(0001) surface of β-Si3N4 with 6.0 OH and 6.0 NH groups per square nanometre, reaction O-H* + Si(nPr)(OMe)3 → O-Si(nPr)(OMe)2* + MeOH (Si(nPr)(OMe)3 = trimethoxy(propyl)silane), 1.50 nm² periodic slab model
functional: optB88-vdW//r2SCAN+rVV10
remark: not checked against measurements; the slab has a lower form
adsorbed-product state energy with respect to the isolated reactants: -0.98 eV
reaction energy to the fully separated products, referenced to the separated reactants: -0.84 eV
by-product desorption energy: 0.14 eV

amorphous HfO2 surface bearing 6.7 OH groups per nm², trimethylgallium adsorbed on a full inhibitor layer of (dimethylamino)trimethylsilane (bound by SiMe3(NMe2) + H* → SiC3H9* + C2H7N; 2.5 per nm²), 1.19 nm² periodic slab, gas held at 10 Pa
functional: transition-state theory on r2SCAN+rVV10
remark: not checked against measurements; one patch of a glass that a learned potential made; with estimated vibrations
log10(equilibrium coverage) of the molecularly adsorbed species at 250 °C, as a fraction of sites and with reactions neglected: -8.8

amorphous MoO3, OH coverage 4.1 nm⁻² (native MoOx model), reaction O-H* + MoO2Cl2 → O-MoO2Cl* + HCl at a full inhibitor layer of ethanol (bound by EtOH + OH* → C2H5O* + H2O; 3.4 per nm²), less one molecule per cell,, 1.46 nm² periodic slab model
functional: ωB97M-V//r2SCAN+rVV10
remark: not checked against measurements; from a constrained structure, not a true saddle; one patch of a glass that a learned potential made
E_TS relative to the separated reactants: 0.21 eV
activation energy from the adsorbed state: 0.93 eV
increase in TS energy caused by the inhibitor, relative to the uninhibited surface, each at its best site: -0.11 eV

bare tungsten(110), H2 adsorbed on a full inhibitor layer of 1-hexyne (bound by BuCCH → C6H9* + ½ H2; 5.4 per nm²), 1.48 nm² periodic slab model
functional: rev-vdW-DF2//r2SCAN+rVV10
remark: r2SCAN+rVV10 missed its lab check on layers' densities and losses
energy of molecular adsorption, with negative values meaning bound: 0.01 eV